Compound; Theory; Remark; Reaction energy at infinite separation of the adsorbed species [eV]
CH2C(O)CHC(O)O(a) → CHC(O)CHC(O)O(a) + H(a) on the Rh(100) facet; rev-vdW-DF2; not checked against measurements; 0.27
the reaction CH3F* → CH3* + F* on Si-terminated HfSi(210) (axes b < c < a); r²SCAN+rVV10//rev-vdW-DF2; not checked against measurements; -1.82